Compound, Symmetry, Case, Theory, Result, measured
Co2S, Cmcm, +4.5% shear strain between [001] and [100], v2-sregTM, DOS within ~0.2 eV of E_F 0.936 states/eV per atom, -
ScNi5, "P6/mmm, no. 191", -, DFT (LDA), DOS within ~0.2 eV of E_F 0.997 states/eV per atom; spin polarisation of the electronic states near the Fermi level -24.02 %; maximum local spin moment 0.347 μB, -
WAs, "Pnma, no. 62", on the lattice of WP, vdW-DF-cx, DOS within ~0.2 eV of E_F 0.368 states/eV per atom, -
TaAg8, "I4/mmm, no. 139", -, hybrid DFT (HSE06), DOS within ~0.2 eV of E_F 0.494 states/eV per atom, -
CaScSb2, I4/mmm, -, hybrid DFT (HSE06), DOS within ~0.2 eV of E_F 0.461 states/eV per atom, -
Ir7Ga3, "C2/m, no. 12", -, hybrid DFT (HSE06), DOS within ~0.2 eV of E_F 0.507 states/eV per atom, -
vanadium metal, "Pm-3n, no. 223", -, DFT (r2SCAN), DOS within ~0.2 eV of E_F 1.146 states/eV per atom; G_VRH 42.53 GPa; Hill-averaged Young's modulus 119.0 GPa; stiffness matrix element C11 251.9 GPa; stiffness matrix element C12 166.9 GPa; stiffness matrix element C44 42.56 GPa, "V (A2, Im-3m): shear modulus 46.7 GPa; V (Im-3m): Young's modulus 130 GPa (293 K)"
HfNiGa, "P-62m, no. 189", -3% biaxial strain in the (0001) plane, DFT-PBEsol, DOS within ~0.2 eV of E_F 0.490 states/eV per atom; strain-induced change in total energy 10.39 meV per atom; average in-plane stress (tensile positive) -2.350 GPa, -
HfNb2Mo, Immm, on the lattice of TiNb2Mo, WC, DOS within ~0.2 eV of E_F 1.082 states/eV per atom; mean magnitude of the group velocity on the Fermi surface 4.308 10⁵ m/s, -
TaZnCd2In3, "C2/m, no. 12", on the lattice of VZnCd2In3, r2SCAN+rVV10, DOS within ~0.2 eV of E_F 0.222 states/eV per atom, -
D019 Ni3Sn, -, -, optPBE-vdW, DOS within ~0.2 eV of E_F 0.573 states/eV per atom, -
Mg3Cu4Sn, "I4/mmm, no. 139", on the lattice of Mg3Cu4Al, PBEsol+D3(BJ), DOS within ~0.2 eV of E_F 0.257 states/eV per atom, -